Computed values

Compound; Case; Functional; Remark; Result
α-cristobalite SiO2(101) with 4.9 single silanols per nm²; reaction O-H* + YCp3 → O-Y(C5H5)2* + CpH (first ligand exchange), 1.63 nm² cell; rev-vdW-DF2//r2SCAN+rVV10; not checked against measurements; "adsorption energy before reaction (negative if bound) -1.29 eV; reaction energy (from the separated reactants to the separated products) -0.68 eV; reaction energy (from the separated reactants to the separated products, at the best site found) -1.03 eV; reaction energy (from the separated reactants to the adsorbed products, before desorption) -1.34 eV; desorption energy of the gaseous product 0.66 eV"
clean Ru(0001); reaction H2 → H* + H* (dissociative adsorption), 1.01 nm² simulation cell; r2SCAN+rVV10; not checked against measurements; "adsorption energy before reaction (negative if bound) -0.68 eV; reaction energy (from the separated reactants to the product) -1.38 eV; reaction energy (from the separated reactants to the product, at the best site found) -1.43 eV"
p(2×2) asymmetric-dimer reconstruction of bare Ge(100); etch step CF4(g) → CF3 (on 1 Ge) + F (on 1 Ge) (CF4 breaking its C-F bond), in-plane supercell area: 1.28 nm2; RPBE//r2SCAN+rVV10; not checked against measurements; "adsorption energy before reaction (negative if bound) 0.19 eV; reaction energy (from the separated reactants to the product) -0.87 eV"
5-coordinated surface site of GaF3 (01-12); ligand transfer F* + TiCl4 → Cl* + TiFCl3, which hands Cl to a top Ga atom (originally bonded to 5 F), in-plane supercell area: 2.01 nm2; RPBE//r2SCAN+rVV10; not checked against measurements; "adsorption energy before reaction (negative if bound) 0.22 eV; reaction energy (from the separated reactants to the adsorbed products, before desorption) 0.41 eV"
Si0.25Ge0.75 (001) 2x1, clean, fully strained to Si, in-plane strain −3.0%; reaction SiH2Cl2(g) → SiHCl2* + H* (dissociative adsorption) at the two atoms of one dimer (bare Si and bare Si), 2.36 nm² simulation cell; rev-vdW-DF2//r2SCAN+rVV10; "not checked against measurements; one random arrangement of the alloy"; "adsorption energy before reaction (negative if bound) -0.33 eV; reaction energy (from the separated reactants to the product) -2.05 eV"
fluorinated wurtzite ZnO(10-10), with 11.9 F per nm²; ligand transfer F* + SiHCl(CH3)2 → H* + SiFCl(CH3)2, which hands H to a top Zn atom (originally bonded to 4 F and 1 O), 1.34 nm² cell; rev-vdW-DF2//r2SCAN+rVV10; "not checked against measurements; the surface is metastable, as it has a lower form"; "adsorption energy before reaction (negative if bound) -0.45 eV; reaction energy (from the separated reactants to the separated products, in the surface's lowest form found) -0.46 eV"
otherwise hydrogen-covered (000-1) face of 4H-SiC with bilayer steps; "reaction SiCl4(g) → SiCl3* + Cl* (dissociative adsorption; SiCl3 goes to the C atom and Cl to the Si atom) at an atom of a step's edge and the lower terrace's nearest (bare Si and bare C), 2.62 nm² simulation cell"; HSE06-D3(BJ)//r2SCAN+rVV10; not checked against measurements; "adsorption energy before reaction (negative if bound) -0.59 eV; reaction energy (from the separated reactants to the product) -1.76 eV"
Si(100)-(2×1), with one H on each dimer atom; reaction Si-H* + SiMe3(NC4H8) → Si-SiMe3* + pyrrolidine (ligand exchange on a hydrogen-ended surface), 1.18 nm² cell; rev-vdW-DF2//r2SCAN+rVV10; not checked against measurements; "adsorption energy before reaction (negative if bound) -0.52 eV; reaction energy (from the separated reactants to the separated products) 0.11 eV; reaction energy (from the separated reactants to the adsorbed products, before desorption) -0.25 eV; desorption energy of the gaseous product 0.36 eV"